Simulation summary

Q: What does transition-state theory on optB88-vdW//r2SCAN+rVV10 give for the reaction [C2F3O2]* + MoCl5 → Cl* + [C2F3O2]MoCl4 at a full inhibitor layer of CF3COOH (bound by CF3COOH + NH2* → C2O2F3* + NH3; 3.4 per nm²) on amorphous Si3N4 with 4.3×10¹⁴ cm⁻² NH2 and 4.3×10¹⁴ cm⁻² NH (1.16 nm² cell, gas at 10 Pa) (remark: not checked against measurements; its edge-sharing tetrahedra may be unusually reactive; one patch of a glass that a learned potential made; the slab has a lower form; with estimated vibrations)?
A: The log10 of the rate constant from the adsorbed state in s⁻¹ at 400 °C is -3.7.

Q: What does HSE06 give for an O vacancy near the interface of HfO2 on SiO2 on Si(001) (1.1 Å into the amorphous HfO2 from interface 2, the first interface of SiO2 with HfO2, total charge 0, reaction: the O vacancy + H2 → 2 H on its cations) (remark: one path at one site in one model; the H2 is bound to the site; not checked against measurements)?
A: The final-state energy, EFS, with the bare neutral site and H2 in the gas phase as the energy zero is -1.67 eV.

Task: estimate the r2SCAN+rVV10 result for the reaction Si-CH3 + HF → Si-F + CH4 of one molecule with one Si-CH3 bond in amorphous porous organosilicate (SiCOH) with a 2:3 molar ratio of methyl groups to silicon (Si27C18O45H54 structural model) (at one 1.84 Å bond picked as typical, with the attacked Si bonded to 3 O and 1 C, and the leaving C to 3 H and 1 Si at angles of 111°, 111° and 111° to the bond, in the product) (remark: the glass is a bond-switching model).
Answer: attacked-Si Bader charge 3.28 e and Bader charge q of the F from the incoming molecule -0.85 e

Q: What does transition-state theory on optB88-vdW//r2SCAN+rVV10 give for the reaction O-H* + RuCp2 → O-Ru(C5H5)* + CpH (RuCp2 = bis(cyclopentadienyl)ruthenium) on amorphous Al2O3 film surface with an areal OH density of 7.2/nm² (1.11 nm² cell, gas at 10 Pa) (remark: r2SCAN+rVV10 missed its lab check on sticking probabilities; one patch of a glass that a learned potential made; the slab has a lower form)?
A: The Arrhenius activation energy at 250 °C, relative to the adsorbed state is 1.94 eV, the log10 of the rate constant from the adsorbed state in s⁻¹ at 250 °C is -6.9, the log kb (base 10, backward reaction, s⁻¹) at 250 °C is 7.7 and the log10 of the probability of reaction per gas-surface collision at 250 °C is -14.5.

Q: What does HSE06 on r2SCAN geometries give for a Ga atom (bonded to 4 O; 2.42 Å from the defect) at interstitial H (charge +1; as a hydroxyl; nearest metals Ga at 2.4 Å, Ga at 2.4 Å, Ga at 2.7 Å, Ga at 2.8 Å and Ga at 3.2 Å) in amorphous 1:2:1 indium-gallium-zinc oxide (remark: such values missed their lab check; a learned potential made the glass; includes a lasting rearrangement of the glass)?
A: The C_Q(⁷¹Ga) is 20.6 MHz.

Task: estimate the CCSD(T)//ωB97X-D3(BJ) result for the reaction of TaI5 with CH3OH to form Ta(CH3O)I4 and HI in the gas phase (remark: the same calculation in ωB97M-V missed its lab check on transition metals' reaction enthalpies).
Answer: enthalpy of reaction at 298 K -55.2 kJ mol⁻¹

Q: What does harmonic transition-state theory on RPBE//rev-vdW-DF2 give for the elementary step SiHI3* → SiHI2* + I* on the Si-terminated (011) surface of IrSi (axes b < a < c) (remark: it probably has a faster way to split; a reactant or product has no intact minimum)?
A: The 300 °C reverse rate constant per site at unit coverages, log10(k/s⁻¹) is -7.9.

Q: What does vdW-DF2 give for bis(1-dimethylamino-2-propoxo)nickel adsorbed on bare Cu(111) (coverage 0.67 per nm², intact) (remark: the same calculation in r2SCAN+rVV10 missed its lab check; partly dissociated, with a bond stretched by over 18%)?
A: The E_ads (negative for stable adsorption) is -1.08 eV.

Q: What does harmonic transition-state theory on rev-vdW-DF2 give for the reaction Ti(N(CH3)2)2(NH3)(Cp)* → Ti(N(CH3)2)2(NH2)(Cp)* + H* on N/Ti-terminated TiN(100) (remark: this method missed its lab check on barriers; the barrier may be too low, as DFT didn't follow the whole path)?
A: The log10 of the forward rate coefficient in s⁻¹ at 200 °C is 3.4, the log10 of the forward rate coefficient in s⁻¹ at 300 °C is 4.9, the log10 of the forward rate coefficient in s⁻¹ at 400 °C is 5.9 and the 300 °C reverse rate constant per site at unit coverages, log10(k/s⁻¹) is 1.2.

Q: What does CCSD(T)//ωB97X-D3(BJ) give for gas-phase SbH2(NCO) fragmentation yielding SbH2 and NCO (remark: not checked against measurements)?
A: The energy required to break the bond at T = 0 K is 3.20 eV.

Task: estimate the r2SCAN-D4//ωB97X-D3(BJ) result for the gas-phase dissociative electron attachment e⁻ + SnMe3(NHtBu) → SnMe2(NHtBu) + CH3⁻ (remark: not checked against measurements).
Answer: thermochemical threshold Eth(0 K) 2.64 eV

Q: What does CCSD(T)//PBE0-D3(BJ) give for the gas-phase reaction Sr(dmap)2 + H2O → Sr(OH)(dmap) + Hdmap (dmap: 1-dimethylamino-2-propoxo) (remark: not checked against measurements)?
A: The reaction enthalpy at 298 K is 53.8 kJ mol⁻¹.

Q: What does r2SCAN on r2SCAN+rVV10 geometries give for one H2 molecule in borosilicate glass with an atomic ratio B:Si = 4:15 (modeled as Si30B8O72) (at one cell's lowest site, centred 2.95 Å from the nearest atom of the undisturbed glass, closest contact H to O 2.78 Å) (remark: not checked against measurements; the glass is a bond-switching model)?
A: The insertion energy (from the gas phase, negative when bound) is -0.05 eV.

Task: estimate the transition-state theory on r2SCAN+rVV10 result for MoO2Cl2 adsorbed on a full inhibitor layer of bis(dimethylamino)dimethylsilane (bound by SiMe2(NMe2)2 + H* → SiC4H12N* + C2H7N; 2.0 per nm²) on amorphous TiO2 film surface with an areal OH density of 4.1/nm² (1.46 nm² cell) (remark: not checked against measurements; one patch of a glass that a learned potential made; with estimated vibrations).
Answer: activation energy of non-dissociative desorption at 400 °C (Arrhenius) 1.19 eV, log10 of the desorption prefactor of the molecularly adsorbed species in s⁻¹ at 400 °C 17.2, log10 of the molecular desorption rate constant in s⁻¹ at 250 °C 5.6, log10 of the molecular desorption rate constant in s⁻¹ at 400 °C 8.2 and log10 of the molecular desorption rate constant in s⁻¹ at 550 °C 9.8

Task: estimate the DD-RSH-CAM result for substitutional Cr on the Ga site (Cr_{Ga}) in gallium mononitride (remark: this method missed its lab check on levels).
Answer: ZPL (h⁺ capture at q = 0) 1.93 eV, reorganization energy for hole capture by the q = 0 defect 0.79 eV, average phonon energy ⟨ħω⟩ for hole trapping at a defect of charge 0 75 meV, lower bound on the electron–phonon coupling strength (Huang–Rhys S) for hole capture at defect charge 0 10.6, classical hole capture barrier (q = 0) 0.41 eV and photoluminescence peak energy for radiative recombination of a valence-band hole with the defect in charge state 0 1.14 eV

Task: estimate the transition-state theory on r2SCAN+rVV10 result for tricarbonyl(1,3-cyclohexadiene)ruthenium adsorbed on a full inhibitor layer of aniline (bound by aniline → C6H6N* + ½ H2; 1.9 per nm²), less one molecule per cell, on pristine Ru(0001) (1.57 nm² cell, gas at 10 Pa) (remark: not checked against measurements; with estimated vibrations).
Answer: common logarithm of the fraction of sites occupied by the intact molecule at equilibrium at 250 °C, disregarding reactions 0.0